Relaxed structures from a DFT study of an O vacancy near the interface of SiO2 on Si3N4 (model 2)

They can include metastable forms and reference structures, such as a clean host or a free molecule. Learned potentials proposed many of the starting structures, and made any amorphous part.

A periodic cell (H17N81O71Si94, charge -1, net moment 1 μB), relaxed in r2SCAN:
263
Lattice="11.3 0 0 0 11.3 0 -0.2279 0.9257 25.4412" pbc="T T T"
Si 1.508 0.654 0.133
O 9.857 2.133 0.087
O 3.105 3.38 0.113
O 10.482 9.253 0.1
H 6.31 5.011 0.366
N 7.239 5.164 0.742
H 2.417 9.159 0.667
O 10.671 6.544 0.808
Si 8.707 1.284 0.892
N 2.09 5.819 0.854
H 7.633 8.993 0.92
O 2.902 0.928 0.963
N 0.318 0.147 1.231
H 2.601 6.642 1.158
N 6.973 8.283 1.195
N 7.337 2.34 1.342
Si 0.219 9.694 1.283
Si 3.088 2.469 1.465
N 9.588 4.223 1.549
N 1.822 9.087 1.484
Si 7.308 6.618 1.64
Si 7.884 3.944 1.787
H 5.66 0.43 1.906
N 1.565 3.002 2.203
Si 1.726 4.818 2.206
Si 10.186 5.743 2.161
Si 6.005 1.778 2.397
N 9.209 0.834 2.499
N 4.485 2.729 2.474
N 5.839 6.657 2.483
Si 5.865 8.346 2.518
N 8.728 6.51 2.733
Si 10.797 0.186 2.765
N 10.793 9.761 2.819
N 4.306 8.9 2.909
N 0.363 5.559 3.032
Si 2.669 9.302 2.995
H 5.355 6.022 3.088
H 10.135 9.121 3.235
H 2.606 0.369 3.273
N 7.493 4.254 3.481
N 2.758 4.888 3.57
N 2.808 10.846 3.81
Si 1.096 2.45 3.88
Si 3.792 3.524 3.928
Si 8.452 1.225 4.006
N 6.787 1.739 3.968
N 0.272 0.938 4.101
N 6.468 8.93 4.076
Si 8.171 5.672 4.16
N 1.951 8.265 4.168
H 0.992 8.57 4.325
Si 1.21 5.081 4.487
N 2.656 2.411 4.582
Si 4.808 8.792 4.589
Si 6.713 3.339 4.726
N 0.337 3.636 4.889
N 9.181 2.439 5.047
N 5.052 3.768 5.058
N 9.57 5.465 5.193
N 7.013 6.427 5.186
N 4.251 7.203 5.174
N 8.842 11.258 5.185
Si 7.315 8.128 5.313
Si 3.342 11.138 5.443
Si 2.59 7.415 5.495
N 8.998 8.238 5.517
Si 10.069 3.84 5.616
Si 0.415 0.27 5.78
N 1.754 5.912 5.807
N 4.246 9.777 5.84
N 11.2 9.904 5.92
Si 9.456 9.84 5.963
Si 5.541 6.699 6.131
N 4.277 1.112 6.177
Si 2.84 2.03 6.234
N 1.971 0.501 6.333
Si 9.206 1.264 6.293
N 7.36 3.803 6.272
Si 9.568 6.785 6.385
N 6.249 8.225 6.684
Si 4.854 3.86 6.821
N 10.765 1.165 6.918
N 2.072 8.034 7.049
N 3.182 3.475 7.148
Si 0.531 8.816 7.144
N 11.018 7.221 7.159
Si 5.323 9.569 7.215
N 5.465 5.461 7.295
Si 1.272 6.462 7.336
N 10.163 3.814 7.413
Si 7.209 5.171 7.383
N 8.802 10.032 7.535
N 6.141 11.053 7.451
N 8.196 1.436 7.639
Si 5.03 1.054 7.699
Si 7.296 2.847 7.745
N 8.58 6.177 7.653
N 5.626 2.643 7.811
Si 10.829 2.381 8.142
Si 7.686 11.157 8.125
H 9.13 9.376 8.235
N 1.116 2.664 8.631
Si 2.365 3.796 8.617
Si 9.284 4.839 8.591
N 0.152 9.54 8.61
H 11.213 10.522 8.584
N 1.84 5.487 8.664
N 4.633 9.336 8.719
N 7.712 4.139 8.759
H 4.202 8.427 8.953
N 4.259 0.767 9.237
H 7.674 11.009 9.545
N 10.347 1.929 9.824
Si 4.508 10.5 9.943
N 10.123 5.24 10.018
N 3.218 3.413 10.12
Si 2.234 6.393 10.078
N 3.732 7.258 10.079
Si 0.057 8.831 10.161
Si 0.713 2.169 10.251
H 4.589 6.805 10.373
N 1.388 7.83 10.4
Si 3.573 1.746 10.484
H 7.125 8.438 10.52
N 9.796 8.115 10.558
N 1.939 1.128 10.736
N 3.095 10.06 10.926
Si 9.668 6.516 11.061
Si 2.914 8.391 11.13
N 5.781 10.663 11.122
N 7.825 1.582 11.226
N 0.254 10.175 11.171
N 0.718 3.51 11.285
Si 8.312 8.678 11.338
Si 9.478 2.018 11.381
N 8.64 10.358 11.395
H 7.212 2.359 11.459
Si 2.321 3.953 11.544
Si 10.706 4.503 11.545
N 2.274 5.605 11.591
O 8.087 6.326 11.561
Si 1.74 10.971 11.55
Si 7.295 11.341 11.712
N 4.421 1.549 12.006
Si 10.166 10.666 12.011
N 9.471 3.533 12.195
N 10.457 1.019 12.401
N 10.739 6.046 12.358
Si 5.102 11.349 12.546
O 4.61 5.31 12.581
N 3.225 7.861 12.717
Si 3.266 6.168 12.877
O 2.727 3.317 12.951
N 8.222 8.276 13.043
O 6.974 3.878 13.192
Si 7.766 6.604 13.209
N 1.593 11.293 13.289
N 6.639 11.387 13.35
Si 4.158 2.647 13.423
H 3.597 8.506 13.398
O 4.078 10.512 13.464
Si 8.543 3.922 13.594
N 10.322 10.193 13.659
Si 5.612 4.685 13.792
O 6.345 6.307 13.844
Si -0.024 11.624 13.807
N 8.845 5.539 14.107
Si 10.374 6.3 14.071
Si 9.194 9.076 14.236
Si 2.967 11.389 14.283
O 2.768 5.781 14.373
O 3.64 1.542 14.56
O 10.101 7.791 14.725
O 8.889 2.841 14.783
O 0.23 5.689 15.025
Si 6.933 11.015 15.001
O 8.175 9.942 15.215
O 0.083 0.934 15.278
Si 1.744 5.559 15.577
O 5.625 10.34 15.708
O 2.901 10.649 15.724
O 7.165 1.12 15.828
Si 8.31 2.213 16.163
O 1.825 4.06 16.194
Si 4.248 10.177 16.519
O 2.138 6.647 16.722
Si 10.968 0.871 16.843
O 3.999 8.621 16.871
O 9.419 1.31 16.954
O 7.831 3.487 17.086
O 3.024 2.016 17.32
Si 1.772 3.022 17.417
O 9.012 5.956 17.401
O 0.461 2.09 17.53
O 10.675 8.079 17.536
O 0.059 10.704 17.466
Si 2.949 7.681 17.66
Si 7.898 4.872 17.936
O 4.339 11.062 17.877
O 6.413 5.554 18.069
Si 0.248 9.27 18.236
Si 10.107 6.758 18.299
O 1.798 8.69 18.33
Si 3.757 1.138 18.449
O 3.959 6.806 18.639
O 0.089 5.854 18.748
O 1.811 3.847 18.807
O 4.946 2.07 19.034
Si 5.259 5.956 19.158
O 8.482 4.566 19.42
O 2.715 0.818 19.673
Si 0.842 4.77 19.7
O 9.403 7.29 19.674
O 10.855 9.474 19.72
O 4.682 4.585 19.818
O 8.771 2.113 20.1
Si 4.941 3.078 20.298
O 10.93 3.859 20.332
Si 9.323 3.64 20.429
O 6.015 6.746 20.374
Si 9.872 8.516 20.617
O 1.882 5.449 20.748
O 6.426 11.763 20.77
Si 7.471 1.693 20.977
O 6.419 2.956 20.979
Si 2.936 1.156 21.243
O 8.527 9.183 21.242
O 3.732 2.597 21.305
O 10.776 7.961 21.847
O 8.898 3.999 21.943
O 3.967 11.351 21.863
O 1.519 1.117 22.04
Si 5.912 6.506 21.98
Si 2.661 6.04 22.058
Si 5.558 11.326 22.108
O 4.286 6.258 22.202
O 2.106 7.555 22.169
O 8.154 1.319 22.412
O 6.096 9.856 22.381
Si 7.518 9.108 22.529
O 1.111 9.931 22.545
O 6.63 5.198 22.575
O 6.88 7.62 22.715
Si 0.812 8.358 22.663
Si 0.787 11.405 23.101
Si 7.915 4.429 23.156
O 2.142 5.051 23.232
O 5.868 0.938 23.439
O 10.476 11.547 23.36
O 8.379 9.82 23.738
Si 7.331 1.573 23.788
O 7.236 3.17 23.934
O 8.883 5.188 24.206
O 0.586 7.998 24.209
Si 9.348 10.959 24.429
O 1.031 2.831 24.547
Si 1.558 4.378 24.573
O 1.502 11.616 24.554
N 0.147 5.266 25.053
N 8.242 12.201 25.107
Si 9.86 4.665 25.416
Si 0.426 6.947 25.396

A periodic cell (H17N81O71Si94), relaxed in r2SCAN:
263
Lattice="11.3 0 0 0 11.3 0 -0.2279 0.9257 25.4412" pbc="T T T"
Si 1.531 0.657 0.125
O 9.875 2.136 0.098
O 3.124 3.386 0.117
O 10.494 9.257 0.111
H 6.339 5.019 0.365
H 2.432 9.164 0.653
N 7.261 5.173 0.758
O 10.699 6.552 0.81
Si 8.722 1.289 0.898
N 2.119 5.823 0.858
H 7.653 9.005 0.893
O 2.921 0.935 0.966
H 2.65 6.64 1.141
N 0.342 0.16 1.232
N 7.007 8.295 1.197
Si 0.239 9.707 1.28
N 7.358 2.352 1.365
Si 3.112 2.476 1.466
N 1.845 9.104 1.478
N 9.61 4.23 1.558
Si 7.338 6.631 1.643
Si 7.907 3.955 1.802
H 5.684 0.44 1.936
N 1.592 3.015 2.213
Si 1.757 4.829 2.206
Si 10.211 5.751 2.158
Si 6.027 1.793 2.413
N 9.231 0.85 2.51
N 4.507 2.742 2.486
N 5.879 6.678 2.504
Si 5.902 8.365 2.514
N 8.759 6.524 2.74
Si 10.821 0.201 2.76
N 10.821 9.776 2.825
N 4.341 8.924 2.9
N 0.388 5.566 3.033
Si 2.701 9.325 2.976
H 5.38 6.04 3.091
H 10.134 9.145 3.209
H 2.615 0.384 3.256
N 7.52 4.275 3.505
N 2.784 4.903 3.578
N 2.832 10.869 3.801
Si 1.123 2.471 3.88
Si 3.822 3.541 3.937
Si 8.477 1.256 4.009
N 6.811 1.763 3.989
N 0.292 0.965 4.099
N 1.99 8.272 4.145
N 6.499 8.949 4.082
Si 8.198 5.697 4.167
H 1.011 8.531 4.255
Si 1.23 5.091 4.478
N 2.684 2.428 4.592
Si 4.837 8.813 4.573
Si 6.742 3.36 4.75
N 0.363 3.651 4.904
N 9.197 2.472 5.068
N 5.077 3.786 5.084
N 9.597 5.493 5.21
N 7.049 6.449 5.218
N 4.29 7.224 5.177
N 8.859 11.29 5.193
Si 7.336 8.155 5.325
Si 3.37 11.17 5.427
Si 2.627 7.422 5.464
N 9.022 8.264 5.516
Si 10.098 3.869 5.632
Si 0.438 0.309 5.763
N 1.768 5.936 5.793
N 4.28 9.81 5.813
Si 9.48 9.867 5.941
N 11.223 9.938 5.883
N 4.309 1.132 6.197
Si 2.87 2.049 6.238
Si 5.572 6.723 6.15
N 1.995 0.523 6.332
Si 9.221 1.289 6.301
N 7.376 3.823 6.314
Si 9.59 6.819 6.383
N 6.272 8.258 6.709
Si 4.892 3.879 6.848
N 10.783 1.184 6.927
N 2.111 8.056 7.025
Si 0.582 8.856 7.074
N 3.208 3.485 7.171
N 11.041 7.281 7.167
Si 5.319 9.599 7.203
N 5.496 5.489 7.325
Si 1.289 6.5 7.305
N 10.186 3.858 7.437
Si 7.252 5.203 7.409
N 8.831 10.042 7.52
N 6.141 11.062 7.539
Si 5.037 1.081 7.731
N 8.219 1.447 7.664
N 8.619 6.228 7.675
Si 7.335 2.875 7.792
N 5.656 2.665 7.868
Si 7.717 11.161 8.139
Si 10.814 2.401 8.152
H 8.997 9.268 8.154
N 0.306 9.66 8.535
H 0.088 10.647 8.459
Si 2.356 3.816 8.607
Si 9.342 4.924 8.634
N 1.858 5.519 8.635
N 4.487 9.384 8.646
N 1.088 2.712 8.667
N 7.782 4.179 8.797
H 3.887 8.572 8.753
N 4.177 0.802 9.234
H 7.752 10.929 9.548
N 10.322 1.93 9.847
Si 4.38 10.512 9.903
Si 0.001 9.019 10.04
N 3.159 3.475 10.139
N 10.238 5.35 10.066
Si 2.209 6.383 10.059
N 3.552 7.407 10.116
Si 0.669 2.23 10.278
H 4.476 7.036 10.309
N 1.037 7.653 10.438
Si 3.543 1.81 10.477
H 7.211 7.966 10.495
N 9.871 8.143 10.577
N 1.913 1.207 10.782
Si 10.765 6.765 10.942
N 2.921 10.065 10.883
N 7.775 1.442 11.137
N 0.176 10.277 11.119
N 5.649 10.626 11.087
Si 2.776 8.44 11.234
H 7.132 2.206 11.326
Si 8.316 8.431 11.34
Si 9.398 1.942 11.38
N 0.605 3.519 11.373
N 8.501 10.141 11.437
Si 2.212 3.983 11.549
Si 10.522 4.484 11.598
N 2.209 5.64 11.579
Si 1.648 11.058 11.571
Si 7.208 11.214 11.659
N 4.451 1.638 11.963
Si 10.037 10.557 12.005
N 9.332 3.461 12.199
O 6.99 5.499 12.184
N 10.245 0.897 12.471
N 10.779 6.002 12.461
Si 5.043 11.399 12.515
O 4.569 5.613 12.59
N 2.933 7.913 12.812
O 2.728 3.41 12.937
Si 3.135 6.211 12.933
N 8.178 7.917 12.995
Si 4.18 2.766 13.338
Si 5.825 4.734 13.293
N 1.499 11.334 13.308
N 6.575 11.346 13.294
O 3.963 10.594 13.388
Si 7.579 6.325 13.465
H 3.217 8.562 13.531
N 10.299 9.969 13.587
O 6.959 3.485 13.667
Si 8.557 3.732 13.739
Si 11.148 11.481 13.828
N 8.864 5.366 14.182
Si 10.329 6.204 14.17
Si 9.116 8.892 14.173
Si 2.919 11.5 14.266
O 2.682 5.75 14.402
O 6.289 5.957 14.431
O 3.674 1.64 14.476
O 9.997 7.678 14.809
O 9.11 2.692 14.884
Si 6.893 10.96 14.937
O 0.184 5.637 15.145
O 8.068 9.798 15.055
O -0.084 0.711 15.319
O 5.567 10.333 15.644
Si 1.71 5.513 15.654
O 2.885 10.755 15.701
O 7.238 1.023 15.776
Si 8.366 2.107 16.214
O 1.847 4.006 16.22
Si 4.206 10.188 16.491
O 2.143 6.596 16.776
O 3.908 8.632 16.797
Si 10.935 0.761 16.913
O 9.392 1.195 17.105
O 7.845 3.413 17.07
O 3.035 1.965 17.327
Si 1.772 2.954 17.432
O 9.018 5.905 17.409
O 0.465 2.017 17.468
O 10.692 8.016 17.583
O 0.087 10.631 17.553
Si 2.961 7.658 17.68
Si 7.914 4.801 17.929
O 4.349 11.028 17.867
O 6.431 5.482 18.068
Si 10.105 6.692 18.332
Si 0.261 9.194 18.308
O 1.816 8.63 18.394
Si 3.773 1.1 18.465
O 4.029 6.816 18.615
O 1.788 3.756 18.831
O 0.084 5.775 18.761
O 4.958 2.042 19.036
Si 5.292 5.921 19.157
O 8.506 4.498 19.409
O 2.736 0.772 19.686
Si 0.84 4.705 19.724
O 9.407 7.221 19.712
O 4.675 4.561 19.807
O 10.862 9.399 19.781
O 8.77 2.065 20.132
Si 4.943 3.057 20.299
O 10.935 3.803 20.374
O 6.051 6.698 20.377
Si 9.325 3.591 20.452
O 1.896 5.405 20.741
Si 9.858 8.451 20.662
O 6.404 11.744 20.806
Si 7.459 1.667 21.003
O 6.418 2.94 20.985
Si 2.937 1.134 21.256
O 3.732 2.574 21.302
O 8.513 9.142 21.261
O 10.749 7.917 21.911
O 3.955 11.335 21.907
O 1.511 1.108 22.036
O 8.885 3.978 21.954
Si 2.664 6.03 22.044
Si 5.918 6.484 21.986
O 2.091 7.541 22.131
O 4.286 6.255 22.184
Si 5.545 11.31 22.152
O 8.138 1.299 22.441
O 6.093 9.845 22.427
O 1.095 9.921 22.537
O 6.622 5.179 22.603
Si 7.512 9.09 22.555
O 6.87 7.602 22.731
Si 0.813 8.345 22.666
Si 0.784 11.396 23.099
Si 7.914 4.415 23.172
O 2.152 5.059 23.235
O 10.475 11.545 23.37
O 5.856 0.93 23.479
Si 7.321 1.563 23.817
O 8.384 9.808 23.756
O 7.241 3.16 23.965
O 8.892 5.18 24.213
O 0.643 8.005 24.224
Si 9.352 10.954 24.438
O 1.053 2.836 24.547
Si 1.577 4.383 24.574
O 1.508 11.614 24.55
N 0.166 5.269 25.064
N 8.247 12.196 25.13
Si 9.877 4.668 25.42
Si 0.455 6.95 25.4

A periodic cell (H17N81O71Si94, charge -1, net moment 1 μB), relaxed in r2SCAN:
263
Lattice="11.3 0 0 0 11.3 0 -0.2279 0.9257 25.4412" pbc="T T T"
Si 1.506 0.655 0.128
O 9.844 2.134 0.087
O 3.096 3.379 0.115
O 10.462 9.264 0.113
H 6.309 5.018 0.392
H 2.42 9.181 0.665
N 7.244 5.167 0.756
N 2.09 5.821 0.848
O 10.673 6.548 0.814
O 2.905 0.929 0.942
Si 8.698 1.287 0.9
H 7.661 8.992 0.926
H 2.595 6.65 1.147
N 0.321 0.152 1.234
N 6.995 8.287 1.196
Si 0.221 9.698 1.285
N 7.337 2.346 1.358
Si 3.092 2.462 1.468
N 1.827 9.093 1.483
N 9.593 4.227 1.552
Si 7.322 6.622 1.651
Si 7.89 3.948 1.801
H 5.671 0.43 1.929
N 1.575 3.009 2.208
Si 1.738 4.826 2.209
Si 10.197 5.744 2.167
Si 6.008 1.782 2.414
N 9.211 0.838 2.507
N 4.493 2.736 2.477
N 5.85 6.67 2.488
Si 5.89 8.36 2.519
N 8.744 6.516 2.742
Si 10.799 0.193 2.765
N 10.806 9.768 2.828
N 4.334 8.926 2.917
N 0.376 5.565 3.038
Si 2.688 9.296 2.993
H 5.368 6.043 3.102
H 10.145 9.131 3.244
H 2.183 0.253 3.486
N 7.515 4.263 3.497
N 2.772 4.901 3.57
N 2.818 10.844 3.805
Si 1.113 2.469 3.882
Si 3.809 3.537 3.932
Si 8.463 1.23 4.019
N 6.8 1.749 3.984
N 0.301 0.943 4.095
N 1.979 8.204 4.132
N 6.503 8.931 4.078
Si 8.199 5.68 4.174
H 1.004 8.468 4.265
Si 1.226 5.088 4.495
N 2.669 2.435 4.592
Si 4.843 8.791 4.589
Si 6.732 3.35 4.741
N 0.349 3.645 4.889
N 9.203 2.443 5.052
N 5.07 3.783 5.066
N 9.6 5.479 5.204
N 7.047 6.435 5.201
N 4.292 7.2 5.17
N 8.872 11.263 5.198
Si 7.35 8.136 5.321
Si 3.373 11.147 5.427
Si 2.627 7.391 5.477
N 9.033 8.247 5.537
Si 10.086 3.849 5.62
Si 0.44 0.281 5.788
N 1.788 5.894 5.828
N 4.282 9.792 5.817
N 11.236 9.913 5.917
Si 9.494 9.848 5.978
Si 5.576 6.706 6.142
N 4.306 1.123 6.166
Si 2.87 2.041 6.235
N 2.002 0.511 6.322
Si 9.237 1.273 6.301
N 7.388 3.816 6.285
Si 9.615 6.796 6.403
N 6.277 8.236 6.689
Si 4.882 3.87 6.834
N 10.798 1.179 6.926
N 2.136 8.036 7.026
Si 0.603 8.828 7.122
N 3.212 3.476 7.168
N 11.073 7.238 7.174
Si 5.342 9.581 7.201
N 5.5 5.47 7.31
N 10.183 3.822 7.408
Si 7.249 5.184 7.401
Si 1.338 6.477 7.363
N 6.17 11.058 7.438
N 8.226 1.444 7.645
N 8.858 10.051 7.558
Si 5.057 1.059 7.689
N 8.627 6.186 7.671
N 5.658 2.647 7.818
Si 7.33 2.857 7.756
Si 10.849 2.4 8.149
Si 7.711 11.163 8.121
H 9.187 9.402 8.264
Si 2.4 3.818 8.636
Si 9.332 4.846 8.604
N 0.325 9.574 8.596
H 0.095 10.558 8.579
N 1.121 2.72 8.653
N 1.96 5.533 8.706
N 4.604 9.352 8.678
N 7.756 4.146 8.774
H 4.235 8.427 8.953
N 4.259 0.765 9.212
H 7.663 11.025 9.536
N 10.353 1.971 9.838
Si 4.5 10.496 9.916
N 10.245 5.224 10.002
N 3.223 3.409 10.135
Si 2.405 6.411 10.139
Si 0.203 8.866 10.139
N 3.865 7.331 10.177
H 7.254 8.487 10.233
Si 0.718 2.221 10.272
Si 3.566 1.738 10.457
H 4.721 6.898 10.506
N 1.482 7.811 10.47
N 9.953 8.16 10.491
N 1.932 1.147 10.721
Si 9.881 6.566 10.98
N 3.114 10.084 10.955
N 5.777 10.615 11.091
N 7.803 1.543 11.203
O 8.255 6.455 11.24
Si 2.984 8.414 11.229
Si 8.375 8.64 11.162
N 0.293 10.209 11.151
N 0.73 3.555 11.326
N 8.656 10.338 11.312
Si 9.445 2.006 11.376
H 7.164 2.305 11.408
Si 2.352 3.96 11.584
Si 10.67 4.479 11.585
Si 1.753 11.005 11.559
N 2.558 5.598 11.656
Si 7.291 11.285 11.678
N 4.396 1.486 11.971
Si 10.167 10.652 11.953
N 9.385 3.532 12.192
N 10.424 1.007 12.393
N 10.728 6.016 12.416
Si 5.082 11.296 12.513
O 6.219 6.054 12.676
Si 7.706 6.572 12.817
N 3.229 7.91 12.833
N 8.136 8.257 12.879
O 2.662 3.246 12.976
Si 5.449 4.552 13.042
Si 3.075 6.249 13.184
Si 4.136 2.61 13.331
N 1.568 11.304 13.295
N 6.617 11.342 13.311
O 6.858 3.702 13.462
H 3.588 8.583 13.493
O 4.063 10.499 13.475
Si 8.444 3.903 13.616
N 10.278 10.142 13.594
Si -0.072 11.581 13.794
O 4.29 5.462 13.907
N 8.607 5.592 13.945
Si 10.178 6.274 14.111
Si 9.087 9.053 14.123
O 1.883 6.026 14.243
Si 2.954 11.399 14.277
O 3.667 1.533 14.533
O 9.944 7.783 14.693
O 8.931 2.914 14.836
Si 6.882 11.005 14.967
O 8.097 9.899 15.137
O -0.015 0.877 15.273
O 11.038 5.585 15.327
Si 1.34 5.579 15.663
O 5.582 10.343 15.72
O 2.855 10.664 15.717
O 7.156 1.121 15.76
Si 8.276 2.223 16.157
O 1.666 4.071 16.177
Si 4.19 10.171 16.516
O 1.982 6.627 16.748
Si 10.896 0.845 16.843
O 3.896 8.61 16.848
O 9.357 1.311 16.977
O 7.746 3.476 17.086
O 2.972 2.046 17.306
Si 1.692 3.021 17.398
O 8.899 5.966 17.42
O 0.413 2.05 17.523
O 10.59 8.065 17.545
O -0.022 10.682 17.473
Si 2.845 7.664 17.646
Si 7.812 4.856 17.947
O 4.271 11.064 17.87
O 6.32 5.527 18.061
Si 0.166 9.255 18.244
Si 10.013 6.749 18.309
O 1.718 8.683 18.336
Si 3.696 1.15 18.433
O 3.875 6.789 18.612
O -0.006 5.835 18.746
O 1.732 3.846 18.789
O 4.89 2.072 19.025
Si 5.173 5.948 19.152
O 8.407 4.55 19.426
O 2.662 0.824 19.664
Si 0.768 4.761 19.695
O 9.332 7.282 19.697
O 10.786 9.464 19.731
O 4.603 4.581 19.824
O 8.708 2.101 20.105
Si 4.881 3.074 20.296
O 10.865 3.842 20.328
Si 9.258 3.628 20.431
O 5.946 6.739 20.359
Si 9.808 8.51 20.634
O 1.812 5.438 20.741
O 6.361 11.762 20.788
Si 7.409 1.691 20.988
O 6.359 2.957 20.978
Si 2.882 1.152 21.237
O 3.676 2.591 21.304
O 8.469 9.192 21.256
O 8.846 3.993 21.945
O 10.716 7.961 21.864
O 3.911 11.353 21.874
O 1.464 1.115 22.031
Si 2.61 6.033 22.044
Si 5.862 6.504 21.97
O 2.052 7.548 22.143
Si 5.5 11.335 22.134
O 4.235 6.254 22.189
O 8.097 1.32 22.421
O 6.048 9.873 22.425
Si 7.467 9.115 22.548
O 1.066 9.928 22.538
O 6.593 5.206 22.576
O 6.821 7.626 22.702
Si 0.768 8.355 22.658
Si 0.746 11.402 23.099
Si 7.876 4.434 23.164
O 2.115 5.045 23.227
O 10.436 11.544 23.365
O 5.815 0.957 23.459
Si 7.287 1.58 23.804
O 8.345 9.813 23.755
O 7.198 3.178 23.948
O 8.863 5.185 24.206
O 0.572 7.997 24.208
Si 9.316 10.957 24.44
O 1.018 2.831 24.545
O 1.474 11.612 24.546
Si 1.548 4.375 24.576
N 0.136 5.265 25.053
N 8.212 12.206 25.116
Si 9.849 4.667 25.414
Si 0.421 6.944 25.396
